First-principles data

Task: estimate the r²SCAN result for ordered Hf₀.₇₅Zr₀.₂₅O₂ (Amm2, #38) (uniaxial [001] strain of +2%).
Answer: longest distance from Zr to its first shell of neighbours 2.065 Å and mean transverse strain -0.197 %

Q: What does PBE give for Ta₂ZrN₃ (C2/m, #12) (under 2.5 GPa pressure)?
A: The longest distance from Zr to its first shell of neighbours is 2.278 Å and the change in volume is -0.822 %.

Q: What does PBE give for Nb₂ZrHfN₄ (Pmmm, #47) (+1.5% (100) biaxial strain)?
A: The longest distance from Zr to its first shell of neighbours is 2.281 Å and the strain normal to the (100) plane is -1.363 %.

Task: estimate the PBEsol result for ZrCu (Cm, #8) (uniaxial [100] strain of +0.8%).
Answer: longest distance from Zr to its first shell of neighbours 3.308 Å and mean transverse strain -0.308 %

Q: What does PBEsol give for HfZrO4 (Pc) (-0.8% biaxial strain in the (001) plane)?
A: The longest distance from Zr to its first shell of neighbours is 2.233 Å and the strain normal to the (001) plane is 0.571 %.

Q: What does PBEsol give for Ti₂ZrO₆ (C2, #5) (+0.75% (100) biaxial strain)?
A: The longest distance from Zr to its first shell of neighbours is 1.956 Å.

Task: estimate the PBEsol result for ZrSi₂O₆ (C222, #21) (under 4 GPa pressure).
Answer: longest distance from Zr to its first shell of neighbours 1.933 Å and change in volume -3.920 %

Task: estimate the PBEsol result for Co₅RuZrGe₆ (Cmm2, #35) (+3% (010) biaxial strain).
Answer: longest distance from Zr to its first shell of neighbours 3.279 Å and strain normal to the (010) plane -2.244 %

Q: What does r²SCAN give for RuZrHf₂N₄ (Pmmm, #47)?
A: The longest distance from Zr to its first shell of neighbours is 2.268 Å.

Task: estimate the PBE result for ordered Hf₀.₂₅Zr₀.₇₅O₂ (Amm2, #38) (-3% (001) biaxial strain).
Answer: longest distance from Zr to its first shell of neighbours 2.046 Å and strain normal to the (001) plane 1.566 %

Q: What does PBE give for ordered Hf₀.₂₅Zr₀.₇₅C (C2/m, #12) (-3% (010) biaxial strain)?
A: The longest distance from Zr to its first shell of neighbours is 2.342 Å and the strain normal to the (010) plane is 1.696 %.

Q: What does PBEsol give for ordered Zr₀.₁₂₅Ti₀.₈₇₅N (C2/m, #12) (+0.5% (001) biaxial strain)?
A: The longest distance from Zr to its first shell of neighbours is 2.192 Å and the strain normal to the (001) plane is -0.354 %.